Computed values

[r2SCAN+rVV10] InSnGeAs [R3m], (01-15) surface: surface energy = 0.96 J/m2